Simulation summary

HfO4Si [I41/amd], Sb at the Hf position, N↑ − N↓ equivalent to 1 μB at q = -2 and 0 μB at q = -3 by HSE06 (remark: one charge is never the lowest (negative U); a lower electronic state was found; such energies were too low in their lab check) → Franck-Condon photoionization energy for electron release from charge -3 3.41 eV, vertical emission energy for radiative capture of a hole by the defect in charge state -3 3.83 eV
diamond cubic Si, substitutional S adjacent to interstitial O, M_tot = 1 μ_B at q = +1, M_tot = 0 μ_B at q = 0, metastable state at q = 0 by HISS (remark: such values missed their lab check) → Franck-Condon photoionization energy for electron release from charge 0 0.12 eV, vertical emission energy for radiative capture of a hole by the defect in charge state 0 1.30 eV, vertical photoionisation energy for hole release from charge state +1 1.39 eV
m-O2Zr, Cu at the Zr position, N↑ − N↓ equivalent to 1 μB at q = 0 and 0 μB at q = -1 by HSE06 (remark: the spin is unsure; a lower electronic state was found; the host also self-traps holes; such energies were too low in their lab check) → vertical photoionisation energy for hole release from charge state 0 2.58 eV
rutile O2Ti [P42/mnm], Tc at the Ti position, N↑ − N↓ equivalent to 0 μB at q = +3 and 1 μB at q = +2 by r2SCAN (remark: depends on the cell's size; the host also self-traps holes; such energies were too low in their lab check) → vertical photoionisation energy for hole release from charge state +3 1.44 eV
monoclinic Ga2O3, As at the Ga position, Ga site with 4 O ligands, mean bond length 1.84 Å, net spin moment 0 μB when the charge is +2 and 1 μB when it is +1 by DD-r2SCAN (remark: one charge is never the lowest (negative U); such values missed their lab check) → Franck-Condon photoionization energy for electron release from charge +1 3.54 eV